Calculated properties

Zn2SnO4 (P4122) with 3.12% of the O sites occupied by H (1.5×10²¹ cm⁻³), periodic array of neutral dopants, site beside 3 Zn and 1 Sn, at the undoped r2SCAN lattice, site symmetry 1, no spin-orbit coupling
functional: TASK on r²SCAN geometries
remark: not checked against measurements
impurity scattering potential for electrons (rms matrix element times cell volume) at q = 0.81 Å⁻¹ and 1.69 eV from the conduction band edge: 170 eV Å³